Simulation summary

Within r2SCAN+U, FeCoP4O12 in No. 15 (remark: has imaginary modes) is found to have a minimum phonon frequency (negative if imaginary) of -20 1/cm, a phonon cutoff frequency of 1371 1/cm and a highest zone-centre LO frequency of 1359 1/cm.
ZnK2Cl4 in No. 62 was studied in r2SCAN+rVV10 (remark: has imaginary modes), where its minimum phonon frequency (negative if imaginary) equals -35 1/cm, its phonon cutoff frequency equals 342 1/cm and its highest zone-centre LO frequency equals 342 1/cm.
CoCa2Si2O7 in No. 113 was studied in r2SCAN+U (remark: has imaginary modes), where its minimum phonon frequency (negative if imaginary) equals -29 1/cm, its phonon cutoff frequency equals 1085 1/cm and its highest zone-centre LO frequency equals 1080 1/cm.
CuSiO3 in No. 51 was studied in r2SCAN+rVV10 (remark: has imaginary modes), where its minimum phonon frequency (negative if imaginary) equals -14 1/cm and its phonon cutoff frequency equals 1085 1/cm.
Cu2MnSrBaAs2O2 in No. 107 was studied in r2SCAN (remark: has imaginary modes), where its minimum phonon frequency (negative if imaginary) equals -174 1/cm and its phonon cutoff frequency equals 433 1/cm.
GaZr2P3O12 in No. 167 was studied in r2SCAN (remark: has imaginary modes), where its minimum phonon frequency (negative if imaginary) equals -57 1/cm, its phonon cutoff frequency equals 1228 1/cm and its highest zone-centre LO frequency equals 1228 1/cm.
NH4VO3 in Pbcm was studied in r2SCAN+rVV10 (remark: has imaginary modes), where its minimum phonon frequency (negative if imaginary) equals -56 1/cm, its phonon cutoff frequency equals 3428 1/cm and its highest zone-centre LO frequency equals 3428 1/cm.
Within r2SCAN, Zr2Sr3O7 in No. 139 (remark: has imaginary modes) is found to have a minimum phonon frequency (negative if imaginary) of -146 1/cm, a phonon cutoff frequency of 845 1/cm and a highest zone-centre LO frequency of 745 1/cm.
Within r2SCAN+U, MoGaSr4O8 in No. 65 (remark: has imaginary modes) is found to have a minimum phonon frequency (negative if imaginary) of -348 1/cm and a phonon cutoff frequency of 833 1/cm.
Within r2SCAN, LaZn3As3 in P63/mmc (remark: has imaginary modes) is found to have a minimum phonon frequency (negative if imaginary) of -27 1/cm, a phonon cutoff frequency of 257 1/cm and a highest zone-centre LO frequency of 257 1/cm.
Within r2SCAN+rVV10, FeGeOSe in Pca21 (remark: has imaginary modes) is found to have a minimum phonon frequency (negative if imaginary) of -20 1/cm.
CoBa3O5 in No. 140 was studied in r2SCAN+U (remark: has imaginary modes), where its minimum phonon frequency (negative if imaginary) equals -68 1/cm and its phonon cutoff frequency equals 714 1/cm.